DFT results

When InGa2Al2As5 (indium gallium aluminum arsenide) (space group I-4m2, #119) is calculated with r2SCAN, the cell parameter a is 4.070 angstrom, the lattice constant c is 28.84 angstrom, the ρ is 4.747 g/cm^3 and the average nearest-neighbor distance ⟨d_NN⟩ is 2.479 angstrom.
When Mg2SnSiO6 (space group C2/m) is calculated with rigid-ion Morse (force field), the shear modulus (VRH average) is 48.82 GPa, the Young's modulus E in the Hill approximation is 133.6 GPa, the highest Γ-point phonon frequency of the simulation cell is 847.5 1/cm, the VRH Poisson's ratio is 0.368, the longitudinal acoustic velocity (polycrystalline average) is 6.910 km/s and the speed of sound (shear waves, polycrystal) is 3.154 km/s.